Simulation summary

formula  space group  case  functional  remark  result
Sc2Pd3Sn2  R3m, no. 160  -  HSE06  -  DOS within ~0.2 eV of EF 0.522 states/eV per atom
MgSn3O4  C2/m, no. 12  sheet, 1 layer  MVS  -  electron affinity (EA) 2.70 eV
Ti3MoIr2  Cmmm, no. 65  -  PET-OMat-S (machine-learned potential)  -  V/N 15.2 A^3/atom
Ge11Si5  Cm, no. 8  neutral Ge vacancy (VGe) (site 8 of 11), 48-atom cell  PBEsol  doubtful  cell spin magnetic moment 0.237 Bohr magnetons; maximum atom-resolved spin moment 0.025 Bohr magnetons
LaCuRhGe2  I-4m2, no. 119  (100) surface plane, 4.2 Å film  HSE03  -  vacuum work function 3.71 eV
fergusonite YNbO4  C2/c  Ru substituting for Nb, 1 in 4  PBEsol  -  substitution energy 7.59 eV
PtPd2Te3Se3  R3, no. 146  sheet, 2 layers  rVV10  -  energy of cleavage 0.81 J m⁻²
HgZn2S3  Fdd2, no. 43  -  Stillinger-Weber (force field)  without LO-TO splitting  highest-frequency Γ mode without LO–TO splitting 459 cm-1
Ba2HfO4  I4/mmm  (001) surface, 6.7 Å film  r2SCAN+D3(BJ)  -  surface formation energy 0.74 J m⁻²
RbSO2H  C2/m  neutral O vacancy (site 2 of 3), 40-atom cell  HSE06  -  calculated widest DOS gap near the Fermi level EF 4.511 eV; calculated energy of the lowest unoccupied state relative to the highest occupied state 4.511 eV
Hf5RuRh4  -  (110) film, about 9 Å thick, with Co for the outermost Rh  SOGGA  -  DOS within ~0.2 eV of EF 0.635 states/eV per atom
inverse spinel CuGa2O4  Imma, no. 74  Al substituting for Ga (AlGa) (4-fold site), 1 in 8  r2SCAN  -  lattice parameter along the a axis 5.659 Å; unit-cell edge length b 5.768 Å; c-axis length 8.675 Å; mean distance between the dopant and its 4 nearest neighbours 1.809 Å; ΔV_atom/V_atom -0.934 %